Calculated properties

Formula	Space group	Case	Method	Remark	Result
Fe$_{2}$CoNiB$_{4}$	Pm, #6	-	r²SCAN	doubtful	density of electronic states g(E) within roughly 0.4 eV on either side of the Fermi level 0.456 states/eV per atom; spin polarization around the Fermi energy -13.26 %; maximum atom-resolved spin moment 1.743 Bohr magnetons
ordered Hf$_{0.4}$Ti$_{0.6}$N	I4/mmm, #139	sulfur incorporated on the nitrogen sublattice ($\mathrm{S_{N}}$) (next to 1 Hf and 5 Ti), site fraction 1/25	r²SCAN	-	density of electronic states g(E) within roughly 0.4 eV on either side of the Fermi level 0.381 states/eV per atom
Ti$_{3}$NbSi$_{8}$	Cm, #8	molybdenum incorporated on the titanium sublattice ($\mathrm{Mo_{Ti}}$) (site 1 of 2), site fraction 1/6	PBE	-	density of electronic states g(E) within roughly 0.4 eV on either side of the Fermi level 0.406 states/eV per atom
GaSe	P63/mmc	-	PBE	-	density of electronic states g(E) within roughly 0.4 eV on either side of the Fermi level 0.301 states/eV per atom
Zr$_{2}$Pt$_{2}$Si$_{3}$Ge	Pm, #6	-	PBE	-	density of electronic states g(E) within roughly 0.4 eV on either side of the Fermi level 0.344 states/eV per atom; mixing energy relative to ZrPtSi$_{2}$ and ZrPtGe$_{2}$ in the Pmn21 structure 18.99 meV/atom
ThSiS	I4/mmm	Cl substituting for S, 1 in 10	rev-vdW-DF2	-	density of electronic states g(E) within roughly 0.4 eV on either side of the Fermi level 0.269 states/eV per atom
fluorite-type PtAl2	Fm-3m	neutral Pt interstitial, 48-atom cell	rev-vdW-DF2	-	density of electronic states g(E) within roughly 0.4 eV on either side of the Fermi level 0.355 states/eV per atom
LaPd2Sb2	P4/nmm	Pb substituting for Sb (5-fold site), 12.5% Pb	r²SCAN	-	density of electronic states g(E) within roughly 0.4 eV on either side of the Fermi level 0.414 states/eV per atom
TaNbMo2C2	P3m1	-	PBE	-	density of electronic states g(E) within roughly 0.4 eV on either side of the Fermi level 0.403 states/eV per atom
YAlSi	Cmcm	-	r²SCAN	-	density of electronic states g(E) within roughly 0.4 eV on either side of the Fermi level 0.276 states/eV per atom
TiIrO$_{4}$	Cmmm, #65	-	PBEsol	-	density of electronic states g(E) within roughly 0.4 eV on either side of the Fermi level 0.364 states/eV per atom
La$_{10}$Sn$_{6}$ICl	P$\bar{3}$1m, #162	-	r2SCAN+rVV10	-	density of electronic states g(E) within roughly 0.4 eV on either side of the Fermi level 0.761 states/eV per atom